Computed values

diamond cubic silicon, substitutional copper impurity, charge -2, spin 1/2, about Cs symmetry, nucleus: Cu with 4 Si at 2.27 to 2.31 Å, part of the defect, 2.31 Å from the atom with the most spin by PBEsol on HSE06 geometries (remark: not checked against measurements) => e²Qq/h for ⁶³Cu -39.5 MHz
alpha-quartz silica [P3_221, No. 154], copper interstitial next to a carbon dopant on an oxygen site, charge 0, spin 1/2, about C1 symmetry, nucleus: Cu with 1 C at 1.82 Å and 1 O at 1.94 Å, part of the defect, 1.82 Å from the atom with the most spin by DD-PBE0 on HSE06 geometries (remark: not checked against measurements) => e²Qq/h for ⁶³Cu 71.6 MHz
disilicon dinitride oxide [Cmc2_1, No. 36], copper dopant on a silicon site, charge 0, spin 3/2, about C1 symmetry, nucleus: Cu with 1 O at 1.81 Å and 3 N at 1.87 to 1.89 Å, part of the defect and with the most spin by PBEsol on HSE06 geometries (remark: not checked against measurements) => e²Qq/h for ⁶³Cu 21.6 MHz
alpha-alumina, copper interstitial, charge +2, spin 1/2, about Ci symmetry, nucleus: Cu with 6 O at 1.93 to 2.06 Å and 2 Al at 2.25 Å, part of the defect and with the most spin by PBEsol on HSE06 geometries (remark: not checked against measurements) => e²Qq/h for ⁶³Cu 100 MHz
bixbyite In2O3 [Ia-3], Cu on In's site, charge -1, spin 1/2, on the In site with 6 O at a mean 2.19 Å, about C2 symmetry, nucleus: Cu with 4 O at 1.99 to 2.17 Å, part of the defect and with the most spin by PBEsol on HSE06 geometries (remark: not checked against measurements) => e²Qq/h for ⁶³Cu 60.1 MHz
zincblende GeSi, copper dopant on a silicon site, an ordered alloy, charge -2, spin 1/2, about Cs symmetry, nucleus: Cu with 4 Ge at 2.32 to 2.36 Å, part of the defect, 2.36 Å from the atom with the most spin by r2SCAN on HSE06 geometries (remark: not checked against measurements) => e²Qq/h for ⁶³Cu -39.9 MHz
anatase TiO2 [I41/amd], Cu on Ti's site, charge -2, spin 1/2, about C2v symmetry, nucleus: Cu with 6 O at 1.95 to 2.32 Å, part of the defect and with the most spin by r2SCAN on HSE06 geometries (remark: not checked against measurements) => e²Qq/h for ⁶³Cu 106 MHz
wurtzite zinc oxide, copper dopant on a zinc site, charge 0, spin 1/2, about Cs symmetry, nucleus: Cu with 4 O at 1.89 to 2.01 Å, part of the defect and with the most spin by DD-PBE0 on HSE06 geometries (remark: not checked against measurements; its structure isn't quite that of the measured centre) => e²Qq/h for ⁶³Cu -159 MHz
tetragonal strontium titanate, copper dopant on a titanium site, charge -1, spin 1, about C1 symmetry, nucleus: Cu with 6 O at 1.97 to 2.00 Å, part of the defect and with the most spin by DD-PBE0 on HSE06 geometries (remark: not checked against measurements; some of the distortion may be the host's own) => e²Qq/h for ⁶³Cu 1.43 MHz
diamond (carbon), substitutional copper impurity, charge 0, spin 3/2, about Td symmetry, nucleus: Cu with 4 C at 1.79 Å, part of the defect and with the most spin by PBEsol on HSE06 geometries (remark: not checked against measurements) => e²Qq/h for ⁶³Cu 0.00 MHz
4H-SiC [P63mc], Cu on Si's site, 4H polytype, charge 0, spin 3/2, on the hexagonal site of Si, about C3v symmetry, nucleus: Cu with 4 C at 2.01 to 2.02 Å, part of the defect and with the most spin by HSE06 hybrid DFT (remark: not checked against measurements) => e²Qq/h for ⁶³Cu -2.71 MHz, asymmetry of the EFG tensor 0.00
monoclinic hafnium oxide, copper dopant on a hafnium site, charge -2, spin 1/2, about C1 symmetry, nucleus: Cu with 4 O at 1.91 to 2.11 Å, part of the defect and with the most spin by PBEsol on HSE06 geometries (remark: not checked against measurements) => e²Qq/h for ⁶³Cu 47.3 MHz